DFT results

When YFe6Ge6 (space group Cmcm) is calculated with r2SCAN meta-GGA, the N_4d(EF) of Y in states/(eV·Y atom) is 0.44, the N_3d(EF) of Fe in states/(eV·Fe atom) is 0.47, the N_4s(EF) of Ge in states/(eV·Ge atom) is 0.034 and the N_4p(EF) of Ge in states/(eV·Ge atom) is 0.15.

We ran r2SCAN meta-GGA on tetragonal Cu₃BSe₄ (space group I4̄2m) and found that its DOS at the Fermi level is 0.58 per eV per atom.